Calculated properties

According to rev-vdW-DF2, TiSeTe in P3m1, #156 has a formation energy from the elements of -0.9 eV per atom.
According to r2SCAN meta-GGA, half-Heusler TiNiGe in F-43m (+1.6% uniaxial strain along [111]) has a hole conductivity effective mass (directional harmonic mean) of 0.795 m0, a strain energy per atom of 2.945 meV/atom and a longitudinal stress in uniaxial tension (+) or compression (−) of 3.968 GPa.
According to LAK, V₇NbB₈ in C2, #5 has a density of states within about 0.4 eV of the Fermi energy of 0.332 states/eV per atom.
At the r2SCAN meta-GGA level, LuLa₅Sb₆ in C2/m, #12 shows a density of states within about 0.4 eV of the Fermi energy of 0.121 states/eV per atom.
At the TASK level, FeCaTeO₆ in P312, #149 (spins parallel) shows a maximum spin magnetic moment on a single atom of 3.546 μ_B.
According to HSE12, LuNiO3 in Pnma has a net magnetic moment μ of 0.2 μB per atom.
According to DFT-LDA, ordered In₀.₇₅Ga₀.₂₅Se₀.₇₅S₀.₂₅ in R3m, #160 (+2.4% shear strain between [11-20] and [0001]) has a me* of 0.08 m0.
According to r2SCAN meta-GGA, Cd₄CsN₂As in P4/mmm, #123 (on the lattice of CsZn4N2As) has a reflectivity at 589 nm of 33.91 %, a RI at 589 nm of 3.742, a 589 nm extinction coefficient of 0.401, a RI at 193 nm of 1.450 and a 193 nm extinction coefficient of 1.619.